Simulation summary

When an As vacancy in GaAs (charge 0, spin 1/2, about Cs symmetry, nucleus: As with 4 Ga at 2.45 to 2.46 Å, 6.28 Å from the atom with the most spin, mean of 2 alike) is calculated with DD-PBE0 on HSE06 geometries (remark: this charge is never the stable one; rough, as it's sensitive to the k-mesh), the ⁷⁵As nuclear quadrupole coupling constant is 8.16 MHz.